Within TASK, C_O point defect close to the interface of amorphous SiO₂ on amorphous InGaZnO₄ (2.2 Å into the amorphous InGaZnO4 from interface 2) (remark: one site in one model; the glass itself may hold the carrier; includes a wider rearrangement of the stack; an unsure charge correction; the same calculation in HSE06 missed its lab check) is found to have a Fermi level above the amorphous InGaZnO₄ VBM at which charge states +6 and +2 have equal formation energy of 2.37 eV.